{"formula": "ZnNiCaSi2", "sg": "#119", "xc": "PBEsol", "incompressibility [GPa]": 102}
{"formula": "RuW2Ti", "sg": "#71", "xc": "r²SCAN", "density of states N(E) averaged over approximately E_F ± 0.2 eV [states/eV per atom]": 0.554, "mean Fermi speed [10⁵ m/s]": 5.483, "polarization-averaged intraband plasma energy [eV]": 5.737, "direction-averaged resistivity scaling figure of merit (ρ_0λ) [10⁻¹⁶ Ω m²]": 9.703}
{"formula": "HfGe", "sg": "Fm-3m", "xc": "PBEsol", "volume per atom [Å^3/atom]": 19.3}
{"formula": "ZrSn2F8", "sg": "#12", "case": "(001)-plane biaxial strain: +2.4%", "xc": "rVV10", "a [Å]": 10.62, "b-axis lattice constant [Å]": 7.886, "length of lattice vector c [Å]": 4.842, "crystal density [g/cm³]": 4.170, "average nearest-neighbor distance [Å]": 2.109, "shortest Sn–X distance (X in the first shell) [Å]": 2.227}
{"formula": "SiAsS", "sg": "P-1", "case": "-1.2% uniaxial strain along [100]", "xc": "PET-MAD-S 1.6+D3(BJ) (machine-learned potential)", "lowest optical phonon frequency at Γ (imaginary shown as negative) [cm^-1]": 104.3}
{"formula": "GaIn3Sb4", "sg": "#38", "xc": "HSE06", "calculated E_g [eV]": 0.17}
{"formula": "GeSn8C", "sg": "R3m", "xc": "r²SCAN", "crystal density [g/cm³]": 5.693, "average nearest-neighbor distance [Å]": 2.602, "a [Å]": 4.380, "length of lattice vector c [Å]": 54.48, "avg. 1NN shell distance (Sn site) [Å]": 2.730}
{"formula": "CaYGaSi", "sg": "Amm2", "xc": "SCAN", "remark": "doubtful: it includes the strain energy of another functional's geometry", "formation energy [eV per atom]": -0.67}
{"formula": "Ga2AlPAs2", "sg": "#119", "case": "+2% uniaxial deformation along [100]", "xc": "SevenNet-l3i5 (machine-learned potential)", "strain-induced change in total energy [meV atom⁻¹]": 2.525, "applied uniaxial stress (σ > 0 for tension) [GPa]": 1.803}
{"formula": "ScRhCuAl", "sg": "F-43m", "xc": "PET-OMAD-S (machine-learned potential)", "longitudinal wave velocity of the polycrystalline aggregate [km/s]": 5.345, "shear sound speed (polycrystalline) [km/s]": 2.527, "Debye temperature from elastic constants [K]": 346.3}
{"formula": "TaHf2Se4Te2", "sg": "#156", "case": "+0.5% uniaxial deformation along [1-100]", "xc": "r2SCAN+D3(BJ)", "remark": "without LO-TO splitting", "highest-frequency Γ mode without LO–TO splitting [cm^-1]": 232}
{"formula": "Pb6CdSe7", "sg": "I4/mmm", "xc": "PET-OMAD-S (machine-learned potential)", "remark": "without LO-TO splitting", "highest-frequency Γ mode without LO–TO splitting [cm^-1]": 165}